We ran HSE06 ΔSCF on r²SCAN geometries on Bi on Si's site next to Bi on Si's site in diamond cubic Si [Fd-3m] (charge 0, atom: Bi with 6 Si at 2.59 to 3.16 Å and 1 Bi at 3.19 Å, part of the defect) (remark: such values missed their lab check, which had only other elements; one k-point can split like atoms by about 0.3 eV; the frozen core may make Bi's shifts too large) and found that its core-level Bi 4f binding-energy shift (relative to Bi on Si's site at charge +1) is -0.97 eV.